Simulation summary

Formula & Space group & Functional & Average DOS within approximately ±0.4 eV of the Fermi level [states/eV per atom] \\
\hline
Mg4ZnCd3In4 & P-43m & hybrid DFT (HSE06) & 0.331 \\
Sr$_2$N$_2$Cl & No. 15 & DFT (LDA) & 0.414 \\